First-principles data

Calculations on TiO$_2$:Ga,Sb (rutile, 1 Ga_Ti + 1 Sb_Ti in 16 f.u.) (lowest-total-energy arrangement found, relaxed lattice and positions, Fmm2, b ≥ a in ideal rutile axes, uniform single domain at 0 K, cell held fixed) with r²SCAN+rVV10 with PBEsol's Born charges and ε∞ (remark: this method missed its lab check; functionals disagree over twofold along one direction; the cell is polar, so this may be a frozen ferroelectric's response; undoped rutile TiO2 comes out much too soft) yield a minimum eigenvalue of the total (electronic + ionic) dielectric tensor of 258, an intermediate principal static dielectric constant of 281 and a static relative permittivity ε$_r$ (maximum principal value) of 334.